Computed values

Compound; Symmetry; Method; Result
TiMo5; P-3m1; PET-OMAD-S (machine-learned potential); formation energy -0.10 eV per atom
tetragonal MgRh5P; P4/mmm; SevenNet-l3i5 (machine-learned potential); "Voigt–Reuss–Hill shear modulus 60.52 GPa; VRH Young's modulus 164.5 GPa; C11 269.0 GPa; C12 189.8 GPa; C13 146.4 GPa; C33 257.1 GPa"